When a tin–oxygen defect pair (Sn_Si–O_i) in alpha-quartz silicon(IV) oxide (charge +1, spin 1/2, about C1 symmetry, nucleus: Sn with 5 O at 1.88 to 2.24 Å, part of the defect, 2.2 Å from the atom with the most spin) is calculated with DD-PBE0 on HSE06 geometries, the site spin magnetisation (Voronoi-cell integration) is -0.003 electrons.
When an O atom (bonded to 1 Ga and 3 Zn; 2.48 Å from the defect) at an O vacancy holding two H (charge 0; as two H on metals; the missing O was bonded to 3 In and 1 Ga; nearest metals Ga at 1.7 Å, In at 2.1 Å, In at 2.3 Å, In at 2.6 Å and Zn at 3.4 Å) in amorphous InGaZnO4 is calculated with LAK on r2SCAN geometries (remark: such values missed their lab check; a learned potential made the glass), the ¹⁷O quadrupole coupling C_Q (eQV_zz/h) is -3.58 MHz.